Computed values

## one bromine atom introduced into the amorphous Ti<sub>42</sub>Si<sub>8</sub>N<sub>50</sub> structure, in one cell, at the most stable site, with nearby atoms Ti 2.53, Ti 2.61, Ti 2.65, N 2.80, Ti 2.81 Å away
r2SCAN meta-GGA results
remark: a most stable site has a host atom moved to another place, and a lower one may have been missed; a learned potential made the glass
Bader charge of Br: -0.67 e
rough partial volume of Br: 7.9 Å³
largest displacement of a host atom (one of N): 4.31 Å